According to r²SCAN+rVV10, an α-PbO₂-type TiO₂ supercell (8 formula units) containing 2 Si on the Ti sublattice (one quasi-random cell, stress-free, space group Pc) (remark: not checked against measurements; the α-PbO2-type cell's phonons weren't tested) has a mean bond length of Ti of 1.935 Å, an effective coordination number of Ti of 5.6, a mean bond length of Si of 1.796 Å and an effective coordination number of Si of 5.7.